DFT results

rhombohedral Al8Sb5As3 (No. 146); DFT-LDA (remark: doubtful: it includes the strain energy of another functional's geometry); alloy formation enthalpy from the Pa-3 parent compounds AlAs and AlSb: 24.77 meV atom⁻¹